Computed values

DFT-r2SCAN gives cleavage along the (110) plane of BeSe (space group F$\bar{4}$3m) (interlayer spacing 1.83 Å at the cut, mixed Be/Se termination on both faces) (remark: on a k-mesh that may miss the band edges) a calculated E$_{g}$ with the two halves rigidly pulled apart by 1.05 Å of 2.99 eV, a calculated E$_{g}$ with the two halves rigidly pulled apart by 1.4 Å of 2.99 eV, a calculated E$_{g}$ with the two halves rigidly pulled apart by 1.9 Å of 3.02 eV, a calculated E$_{g}$ with the two halves rigidly pulled apart by 2.6 Å of 2.98 eV and a calculated E$_{g}$ with the two halves rigidly pulled apart by 3.6 Å of 2.93 eV.

DFT-r2SCAN gives cleavage along the (101) plane of Bi$_{2}$O$_{2}$Se (space group I4/mmm) (anti-ThCr2Si2-type structure, cut between atomic planes 1.10 Å apart, with Bi outermost on both sides) (remark: on a k-mesh that may miss the band edges) a calculated E$_{g}$ with the two halves rigidly pulled apart by 0.15 Å of 0.80 eV, a calculated E$_{g}$ with the two halves rigidly pulled apart by 0.3 Å of 0.72 eV, a calculated E$_{g}$ with the two halves rigidly pulled apart by 0.45 Å of 0.66 eV, a calculated E$_{g}$ with the two halves rigidly pulled apart by 0.6 Å of 0.62 eV, a calculated E$_{g}$ with the two halves rigidly pulled apart by 0.8 Å of 0.58 eV and a calculated E$_{g}$ with the two halves rigidly pulled apart by 1.05 Å of 0.57 eV.

DFT-r2SCAN gives an ordered substitutional alloy with As occupying 1/16 of the Ge sites in Ge (space group Fd$\bar{3}$m) (neutral Ge$_{15}$As supercell, space group F$\bar{4}$3m, (111)[11$\bar{2}$] shear, all other stress components relaxed) (remark: on a coarse k-mesh that may miss the band edges) a HOMO–LUMO gap at the maximum r2SCAN stress (zero if the dopant introduces carriers) of 0.00 eV.

DFT-r2SCAN predicts that cleavage along the (0001) plane of GeTe (space group R3m) (polar rhombohedral structure, cut between atomic planes 2.24 Å apart, with Ge outermost on one side and Te on the other) (remark: on a k-mesh that may miss the band edges) has a calculated E$_{g}$ with the two halves rigidly pulled apart by 0.15 Å of 0.74 eV, a calculated E$_{g}$ with the two halves rigidly pulled apart by 0.3 Å of 0.72 eV, a calculated E$_{g}$ with the two halves rigidly pulled apart by 0.45 Å of 0.69 eV, a calculated E$_{g}$ with the two halves rigidly pulled apart by 0.6 Å of 0.65 eV, a calculated E$_{g}$ with the two halves rigidly pulled apart by 0.66 Å of 0.63 eV and a calculated E$_{g}$ with the two halves rigidly pulled apart by 0.8 Å of 0.59 eV.

DFT-r2SCAN predicts that cleavage along the (0001) plane of SiC (space group P6$_{3}$mc) (wz, cut across a 1.90 Å interplanar spacing, Si/C terminations on opposite sides) (remark: on a k-mesh that may miss the band edges) has a calculated E$_{g}$ with the two halves rigidly pulled apart by 1.05 Å of 0.93 eV, a calculated E$_{g}$ with the two halves rigidly pulled apart by 1.4 Å of 0.73 eV, a calculated E$_{g}$ with the two halves rigidly pulled apart by 1.9 Å of 0.75 eV, a calculated E$_{g}$ with the two halves rigidly pulled apart by 2.6 Å of 0.50 eV and a calculated E$_{g}$ with the two halves rigidly pulled apart by 3.6 Å of 0.21 eV.

DFT-r2SCAN gives ZnSe (space group F$\bar{4}$3m) (fully relaxed (111)[1$\bar{1}$0] shear deformation) (remark: on a k-mesh that may miss the band edges) a calculated bandgap under a shear strain of 38.5% of 0.92 eV, a calculated bandgap under a shear strain of 42% of 0.72 eV and a calculated bandgap under a shear strain of 45.5% of 0.52 eV.

r2SCAN+rVV10 predicts that cleavage along the (0001) plane of HfS$_{2}$ (space group P$\bar{3}$m1) (1T, cut between planes spaced 3.00 Å apart, S on both fracture faces) (remark: on a k-mesh that may miss the band edges) has a calculated E$_{g}$ with the two halves rigidly pulled apart by 1.05 Å of 1.50 eV, a calculated E$_{g}$ with the two halves rigidly pulled apart by 1.4 Å of 1.51 eV, a calculated E$_{g}$ with the two halves rigidly pulled apart by 1.9 Å of 1.52 eV, a calculated E$_{g}$ with the two halves rigidly pulled apart by 2.6 Å of 1.53 eV and a calculated E$_{g}$ with the two halves rigidly pulled apart by 3.6 Å of 1.53 eV.

HSE06 on r2SCAN geometries gives SiO2 (space group P41212) (α-cristobalite structure, in shear on (001) along [010], other stresses relaxed) (remark: on a coarse k-mesh that may miss the band edges) a band-gap energy at the highest point of the r2SCAN stress–strain curve of 7.44 eV.